First-principles data

When a surface Al atom (bonded to F and 4 O; 2.0 Å below the surface's top heavy atom) of amorphous Al2O3 with 7.2 F atoms/nm² is calculated with HSE06 ΔSCF on r2SCAN+rVV10 geometries (remark: its lab check passed, but had no case like this; one small patch, and a learned potential made the glass; the surface is metastable, as it has a lower form; its calibration, in a metal, may not carry over), the EB(Al 2p3/2) (E_vac = 0, calibrated to one experimental line) is 82.10 eV.
We ran r2SCAN ΔSCF on r2SCAN+rVV10 geometries on a surface Al atom (bonded to F and 3 N; 1.7 Å below the adsorbate-free surface's top heavy atom) beside reacted AlMe2Cl (split into C2H6Al (on Al and F) and Cl (on Al)) on F/AlN(0001) at θ = 0.75 F per surface Al (coverage 1.00 per nm²) (remark: its lab check passed, but had no case like this; the slab has an unscreened polarization field; the slab's own field lowers the top's lines by roughly 0.55 eV against the substrate's; its calibration, in a metal, may not carry over; other products may be lower) and found that its Al 2p3/2 binding energy (referenced to the vacuum level of the adsorbate-free surface, calibrated to one measured line) is 79.72 eV.